DD-PBE0 on HSE06 geometries predicts that a P dopant on a Si site neighboring a P dopant on a Si site in zircon-type HfO<sub>4</sub>Si (charge +1, spin 1/2, about C1 symmetry, nucleus: Hf with 8 O at 2.10 to 2.37 Å, 3.52 Å from the atom with the most spin) (remark: this charge is never the stable one; the isotropic part lacks core polarization) has an isotropic ¹⁷⁷Hf hyperfine coupling a of -6.66 MHz and an axial ¹⁷⁷Hf hyperfine coupling b (A∥ = a + 2b) of 0.41 MHz.

HSE06 hybrid DFT gives a Si dopant on a Hf site neighboring a W dopant on a Hf site in m-HfO<sub>2</sub> (charge -2, spin 1, about C1 symmetry, nucleus: Hf with 7 O at 2.07 to 2.22 Å, 3.16 Å from the atom with the most spin) (remark: hardly checked against measurements for such a metal; may be spin-contaminated; the isotropic part lacks core polarization) an isotropic ¹⁷⁷Hf hyperfine coupling a of 10.9 MHz and an axial ¹⁷⁷Hf hyperfine coupling b (A∥ = a + 2b) of 0.17 MHz.